Computed values

orthorhombic MnCoB (Ima2) | HSE06 (remark: doubtful: the cell and its end members may not have kept one structure) | ΔE_mix vs. I4/mcm Mn₂B and I4/mcm Co₂B: -562.7 meV/atom